DFT results

r2SCAN ΔSCF gives the hydrogen-hydrogen pair (H<sub>i</sub>–H<sub>i</sub>) in cubic O<sub>3</sub>Y<sub>2</sub> (Ia-3, no. 206) (charge 0, atom: Y with 6 O at 2.18 to 2.64 Å, 3.6 Å from the defect) (remark: such values missed their lab check, which had only other elements) an Y 3d core-level shift relative to the same site in the perfect crystal of 0.37 eV, an Y 3d BE shift referenced to the mean over Y sites in the pristine host of 0.34 eV, an initial-state term of ΔE<sub>B</sub>(Y 3d) (defective minus perfect crystal, same site) of 0.37 eV and a final-state contribution to the Y 3d core-level shift relative to the same site in the perfect crystal of 0.00 eV.